Simulation summary

We ran PET-OMat-S+D3(BJ) (machine-learned potential) on PbCdSeTe (space group No. 156) (pressure: 3 GPa) (remark: without LO-TO splitting) and found that its maximum zone-center phonon frequency (no LO-TO splitting) is 178 cm⁻¹.
We ran PBEsol on AlB4N5 (space group No. 82) ((001) in-plane biaxial strain of +4.5%) and found that its lowest optical-branch frequency at the BZ center (negative for an imaginary mode) is 423.9 cm⁻¹, its average lattice thermal conductivity at 300 K is 99.08 W/(m·K), its κL (⊥ c, 300 K) is 96.39 W/(m·K), its c-axis lattice thermal conductivity at 300 K is 104.5 W/(m·K) and its mean κ_lat of the monoisotopic crystal at T = 300 K is 106.1 W/(m·K).
When ZnPd5Hf (space group No. 123) is calculated with PBEsol, the bulk modulus B0 is 164 GPa.
When Ag10InSn (space group C2/m) (+3% biaxial strain in the (001) plane) is calculated with r2SCAN, the calculated energy gap is 0.00 eV.
We ran HSE03+SOC on W2MoN6 (space group No. 21) (pressure: 1 GPa) and found that its calculated direct gap Eg,dir is 1.399 eV.
When 3R-WS2 ((0001) in-plane biaxial strain of +3%) is calculated with HSE06+D3(BJ), the calculated energy gap is 0.94 eV. As measured, unstrained WS2 (3R, R3m) has an optical gap of 2.07 eV.
We ran vdW-DF-cx on Al2Mg6Ba (space group No. 123) and found that its E_f is -0.12 eV per atom.
We ran HSE06 on InZnPtMg (space group No. 216) (remark: doubtful: the cell is unstable against strain in DFT) and found that its elastic stiffness coefficient c11 is 90.14 GPa, its elastic stiffness coefficient c12 is 105.8 GPa and its elastic stiffness coefficient c44 is 60.74 GPa.